DFT results

Task: estimate the r²SCAN result for the 121Sb Mössbauer spectrum of Au15 Sb2 Sr2 (R-3m, rhombohedral).
Answer: δ(Sb) relative to InSb -2.85 mm/s, Sb Mössbauer quadrupole coupling constant e²qQ 1.92 mm/s, electric field gradient (EFG) Vzz at antimony nuclei -4.39 ×10²¹ V/m² and asymmetry parameter η of the Sb EFG tensor 0.00

Q: What does r2SCAN+rVV10 give for the 121Sb Mössbauer spectrum of RaSr2Sb2 (P-3m1)?
A: The δ(Sb) relative to InSb is 1.32 mm/s, the Sb Mössbauer quadrupole coupling constant e²qQ is -0.86 mm/s, the electric field gradient (EFG) Vzz at antimony nuclei is 1.97 ×10²¹ V/m² and the asymmetry parameter η of the Sb EFG tensor is 0.00.

Task: estimate the r²SCAN result for the 121Sb Mössbauer spectrum of PbCrSbO6 (P-31c).
Answer: δ(Sb) relative to InSb 7.75 mm/s, Sb Mössbauer quadrupole coupling constant e²qQ -1.89 mm/s, electric field gradient (EFG) Vzz at antimony nuclei 4.32 ×10²¹ V/m² and asymmetry parameter η of the Sb EFG tensor 0.02

Q: What does r²SCAN give for the 121Sb Mössbauer spectrum of Sb1 Ta1 V2 (Ama2, orthorhombic)?
A: The δ(Sb) relative to InSb is 3.62 mm/s, the Sb Mössbauer quadrupole coupling constant e²qQ is -1.16 mm/s, the electric field gradient (EFG) Vzz at antimony nuclei is 2.63 ×10²¹ V/m² and the asymmetry parameter η of the Sb EFG tensor is 0.30.

Q: What does r²SCAN give for the 121Sb Mössbauer spectrum of ScTiSbO6 (P-31c)?
A: The δ(Sb) relative to InSb is 8.28 mm/s, the Sb Mössbauer quadrupole coupling constant e²qQ is -1.49 mm/s, the electric field gradient (EFG) Vzz at antimony nuclei is 3.39 ×10²¹ V/m² and the asymmetry parameter η of the Sb EFG tensor is 0.00.

Task: estimate the r²SCAN result for the 121Sb Mössbauer spectrum of Ca2FeSbO6 (P21/c).
Answer: δ(Sb) relative to InSb 8.05 mm/s

Q: What does r²SCAN give for the 121Sb Mössbauer spectrum of Ir1 O6 Sb1 Zn1 (P4₂nm, tetragonal)?
A: The δ(Sb) relative to InSb is 6.72 mm/s, the Sb Mössbauer quadrupole coupling constant e²qQ is -3.13 mm/s, the electric field gradient (EFG) Vzz at antimony nuclei is 7.14 ×10²¹ V/m² and the asymmetry parameter η of the Sb EFG tensor is 0.40.

Q: What does r²SCAN give for the 121Sb Mössbauer spectrum of O8 Pd3 Sb1 (R-3m, rhombohedral)?
A: The δ(Sb) relative to InSb is 5.93 mm/s, the Sb Mössbauer quadrupole coupling constant e²qQ is 4.75 mm/s, the electric field gradient (EFG) Vzz at antimony nuclei is -10.8 ×10²¹ V/m² and the asymmetry parameter η of the Sb EFG tensor is 0.00.

Task: estimate the r²SCAN result for the 121Sb Mössbauer spectrum of Nd1 Pd1 Sb1 (P6₃/mmc, hexagonal).
Answer: δ(Sb) relative to InSb 2.17 mm/s, Sb Mössbauer quadrupole coupling constant e²qQ 3.38 mm/s, electric field gradient (EFG) Vzz at antimony nuclei -7.71 ×10²¹ V/m² and asymmetry parameter η of the Sb EFG tensor 0.00

Task: estimate the r²SCAN result for the 121Sb Mössbauer spectrum of Ca1 Ni2 Sb1 (R-3m, rhombohedral).
Answer: δ(Sb) relative to InSb 3.08 mm/s, Sb Mössbauer quadrupole coupling constant e²qQ -5.71 mm/s, electric field gradient (EFG) Vzz at antimony nuclei 13.0 ×10²¹ V/m² and asymmetry parameter η of the Sb EFG tensor 0.00

Q: What does r²SCAN give for the 121Sb Mössbauer spectrum of La1 Mn1 O6 Sb1 Sr1 (Pc, monoclinic)?
A: The δ(Sb) relative to InSb is 7.60 mm/s, the Sb Mössbauer quadrupole coupling constant e²qQ is -0.46 mm/s, the electric field gradient (EFG) Vzz at antimony nuclei is 1.04 ×10²¹ V/m² and the asymmetry parameter η of the Sb EFG tensor is 0.90.

Q: What does r2SCAN+rVV10 give for the 121Sb Mössbauer spectrum of Na1 Rb2 Sb2 Sc1 (Ibam, orthorhombic)?
A: The δ(Sb) relative to InSb is 1.24 mm/s, the Sb Mössbauer quadrupole coupling constant e²qQ is -3.63 mm/s, the electric field gradient (EFG) Vzz at antimony nuclei is 8.28 ×10²¹ V/m² and the asymmetry parameter η of the Sb EFG tensor is 0.04.

Task: estimate the r²SCAN result for the 121Sb Mössbauer spectrum of Li3 S4 Sb1 (Pmn2₁, orthorhombic).
Answer: δ(Sb) relative to InSb 2.75 mm/s, Sb Mössbauer quadrupole coupling constant e²qQ -0.34 mm/s, electric field gradient (EFG) Vzz at antimony nuclei 0.77 ×10²¹ V/m² and asymmetry parameter η of the Sb EFG tensor 0.15

Task: estimate the r2SCAN+rVV10 result for the 121Sb Mössbauer spectrum of Ba1 Sb2 Sn2 (I4/mmm, tetragonal).
Answer: δ(Sb) relative to InSb -1.18 mm/s, Sb Mössbauer quadrupole coupling constant e²qQ 10.44 mm/s, electric field gradient (EFG) Vzz at antimony nuclei -23.8 ×10²¹ V/m² and asymmetry parameter η of the Sb EFG tensor 0.00

Task: estimate the r²SCAN result for the 121Sb Mössbauer spectrum of Sb2 Sc6 Zn1 (P-62m, hexagonal).
Answer: δ(Sb) relative to InSb 1.86 mm/s, Sb Mössbauer quadrupole coupling constant e²qQ -0.54 mm/s, electric field gradient (EFG) Vzz at antimony nuclei 1.22 ×10²¹ V/m² and asymmetry parameter η of the Sb EFG tensor 0.00

Q: What does r2SCAN+rVV10 give for the 121Sb Mössbauer spectrum of Au1 Sb2 Sn1 (Cmmm, orthorhombic)?
A: The δ(Sb) relative to InSb is -1.70 mm/s, the Sb Mössbauer quadrupole coupling constant e²qQ is -3.43 mm/s, the electric field gradient (EFG) Vzz at antimony nuclei is 7.82 ×10²¹ V/m² and the asymmetry parameter η of the Sb EFG tensor is 0.42.